DFT results

formula	space group	theory	remark	formation energy from the elements [eV/atom]
Ba2ZnF6	I4/mmm	DFT-LDA	-	-3.57
PtCoAl	P-62m	DFT (PBEsol)	-	-0.40
MoNi5	Cmmm	r2SCAN meta-GGA	doubtful: it includes the strain energy of another functional's geometry	0.00
Hf2Sn	I4/mcm	RPA@r2SCAN	-	-0.32